Simulation summary

A Ga atom (bonded to 4 O; 3.72 Å from the defect) at interstitial H (charge -1; as a hydroxyl; nearest metals Ga at 2.6 Å, Zn at 2.6 Å, Zn at 2.7 Å, In at 3.0 Å and Ga at 3.2 Å) in InGaZnO₄ (amorphous) was studied in HSE06 on r2SCAN geometries (remark: such values missed their lab check; a learned potential made the glass; it may ionize in a larger cell; metals trap two of the electrons, and in HSE06 such forms are almost never as stable as charge +1; includes a lasting rearrangement of the glass), where its C_Q (e²qQ/h) of ⁷¹Ga equals 23.6 MHz.
A Ga atom (bonded to 5 O; 3.93 Å from the defect) at interstitial H (charge +1; as a hydroxyl; nearest metals Ga at 2.5 Å, Ga at 2.7 Å, Ga at 2.8 Å, Ga at 2.8 Å and Ga at 2.8 Å) in Ga₂O₃ (amorphous) was studied in LAK on r2SCAN geometries (remark: such values missed their lab check; a learned potential made the glass; the sign means little, as η is near 1), where its C_Q (e²qQ/h) of ⁷¹Ga equals 11.1 MHz.
Within r²SCAN, a Ga atom (bonded to 4 O; 3.87 Å from the defect) at an O vacancy (charge 0; the missing O was bonded to 1 In and 2 Ga; nearest metals Ga at 1.4 Å, In at 1.7 Å, Ga at 2.9 Å, Zn at 3.3 Å and Ga at 3.4 Å) in amorphous In-Ga-Zn oxide (In:Ga:Zn = 1:2:1) (remark: such values missed their lab check; a learned potential made the glass) is found to have a C_Q (e²qQ/h) of ⁷¹Ga of -35.6 MHz and an asymmetry parameter of the nuclear quadrupole interaction of 0.53.
Within HSE06 on r2SCAN geometries, a Ga atom (bonded to 4 O at 1.82 to 1.86 Å) (the lower in coupling of 2 such) in amorphous indium gallium zinc oxide with an atomic ratio of In:Ga:Zn = 1:3:2 (defect-free, quenched sample 2) (remark: such values missed their lab check; a learned potential made the glass) is found to have a C_Q (e²qQ/h) of ⁷¹Ga of -13.9 MHz.
Within r2SCAN with semicore states, a Ga atom (bonded to 5 O at 1.86 to 2.01 Å) in amorphous indium-gallium oxide (1:1 In:Ga) (defect-free, quenched sample 2) (remark: such values missed their lab check; a learned potential made the glass) is found to have a C_Q (e²qQ/h) of ⁷¹Ga of 9.7 MHz.
A Ga atom (bonded to 4 O; to 5 O without the defect; 2.19 Å from the defect) at an O vacancy holding one H (charge +1; as H on metal; the missing O was bonded to 1 In, 1 Ga and 2 Zn; nearest metals Zn at 2.0 Å, Zn at 2.0 Å, Ga at 2.2 Å, In at 2.9 Å and Zn at 3.1 Å) in amorphous In-Ga-Zn oxide (In:Ga:Zn = 2:1:2) was studied in r²SCAN (remark: such values missed their lab check; a learned potential made the glass; includes a lasting rearrangement of the glass), where its C_Q (e²qQ/h) of ⁷¹Ga equals 47.0 MHz and its asymmetry parameter of the nuclear quadrupole interaction equals 0.16.